At the DFT-r2SCAN level, rhombohedral BaAu6Sn8 (R-3, #148) shows an electrons per atom (filled shells, Sn 5p) of 2.6 and a band centre from the Fermi level (filled shells, Sn 5p) of -3.07 eV.

At the r2SCAN+rVV10 level, orthorhombic Ba3SrBi2S (Immm, #71) shows an electrons per atom (filled shells, Ba 5p) of 6.0, a band centre from the valence band top (filled shells, Ba 5p) of -13.86 eV, an electrons per atom (filled shells, Bi 6s) of 1.9, a band centre from the valence band top (filled shells, Bi 6s) of -9.45 eV, an electrons per atom (filled shells, Bi 6p) of 4.9 and a band centre from the valence band top (filled shells, Bi 6p) of -0.94 eV.